First-principles data

Ag3CuAl4 (space group P4/mmm) by AM05 => density of states within about 0.2 eV of the Fermi level 0.356 states/eV per atom
ThCr2Si2-type SrCo2Si2 (space group I4/mmm) by SOGGA => density of states within about 0.2 eV of the Fermi level 0.454 states/eV per atom
CuInSn (space group No. 131) by r2SCAN+D3(BJ)-ATM => density of states within about 0.2 eV of the Fermi level 0.307 states/eV per atom
AuIn2Cu2Sb (space group No. 166) by DFT (PBEsol) => density of states within about 0.2 eV of the Fermi level 0.318 states/eV per atom, shear modulus (Hill average) 9.75 GPa, Young's modulus (Hill average) 28.17 GPa, elastic constant C11 107.7 GPa, elastic constant C12 88.26 GPa, elastic constant C13 72.76 GPa
TaWN (space group No. 157), lattice parameters set to TaNbN values by r2SCAN-L => density of states within about 0.2 eV of the Fermi level 0.486 states/eV per atom
Nb2Pd3 (space group No. 71) by HSEsol+SOC => density of states within about 0.2 eV of the Fermi level 0.575 states/eV per atom
Pt2Cu3 (space group No. 12) by DFT (r2SCAN) => density of states within about 0.2 eV of the Fermi level 0.509 states/eV per atom, Drude plasma energy (mean over directions) 5.064 eV, resistivity times mean free path, ρλ (mean over directions) 11.54 10⁻¹⁶ Ω m²
Pt2CuAl2 (space group No. 156) by DFT-LDA => density of states within about 0.2 eV of the Fermi level 0.450 states/eV per atom
Sc2Si (space group No. 164) by r2SCAN+D3(BJ) => density of states within about 0.2 eV of the Fermi level 1.008 states/eV per atom, mean Fermi velocity 2.147 10⁵ m/s
Mg2ScSn (space group No. 123) by DFT (PBEsol) => density of states within about 0.2 eV of the Fermi level 0.375 states/eV per atom, mean Fermi velocity 6.392 10⁵ m/s, shear modulus (Hill average) 44.83 GPa, Young's modulus (Hill average) 107.8 GPa, elastic constant C11 109.8 GPa, elastic constant C12 50.66 GPa
tin monotelluride (SnTe) (space group No. 62), under biaxial strain of -3% in the (100) plane, other dimensions fixed by hybrid DFT (HSE06) => density of states within about 0.2 eV of the Fermi level 0.040 states/eV per atom
beta-zirconium monosilicide (space group No. 63), ε_biax = +3% in the (010) plane by DFT (r2SCAN) => density of states within about 0.2 eV of the Fermi level 0.317 states/eV per atom, energy relative to the unstrained cell 30.58 meV/atom, mean in-plane stress, positive in tension 8.640 GPa